First-principles data

| compound | symmetry | case | method | result |
|---|---|---|---|---|
| orthorhombic CaFeO3 (calcium iron oxide) | Pnma | j: 1.0, double counting: following, bands: r2scan, kelvin: 600 | r²SCAN+DMFT at 600 K with J = 1 eV | percentage of magnetic-ion-derived states at the poorer edge of the DMFT gap Eg, reported as 0 if Eg is zero or set by a wide band 0.00 % |
| tetragonal intermetallic Mn3Al5 | I4/mmm | - | DFT (r2SCAN) | rigidity modulus 86 GPa; Young's modulus 200 GPa |
| rhombohedral Mn2FeTaO6 (manganese iron tantalum oxide) | R3 | (0001) facet | r²SCAN+U | specific surface energy 0.9 J/m^2 |
| monoclinic BiNb2O6 (bismuth niobium oxide) | C2/m | - | DFT (r2SCAN) | density ρ 6.37 g/cc; E_compound − E_competing phases 115 meV/atom; cohesive energy (E_coh) 5.98 eV atom⁻¹; electronic DOS g(EF) 0.13 per eV per atom |
| orthorhombic intermetallic MnNi5 | Cmmm | (010) facet | DFT (r2SCAN) | work function φ 4.6 eV |
| tetragonal LaNiSi (lanthanum nickel silicide) | I4_1md | - | DFT (r2SCAN) | density ρ 6.11 g/cc; E_compound − E_competing phases 26 meV/atom; cohesive energy (E_coh) 5.15 eV atom⁻¹; electronic DOS g(EF) 0.81 per eV per atom |
| tetragonal LiGdCl4 (lithium gadolinium chloride) | I4_1/a | - | r²SCAN+rVV10 | computed band-gap energy 3.6 eV |
| Fe3Co4Ge | P4/mmm | (113) surface | DFT (r2SCAN) | specific surface energy 2.5 J/m^2 |